{"formula": "NaK2I2Br", "sg": "Immm", "xc": "vdW-DF", "remark": "doubtful: the cell and its end members may not have kept one structure", "formation energy referenced to the Immm phases of K2NaI3 and K2NaBr3 [meV/atom]": 6.669}